Computed values

formula; symmetry; case; functional; lowest E_f (antisite pair) [eV]
Li2Ni2(SO4)3; C2/c; elements: metals; r2SCAN+U; 0.37
Y2AlSi2; Immm; elements: metals; DFT (r2SCAN); 1.19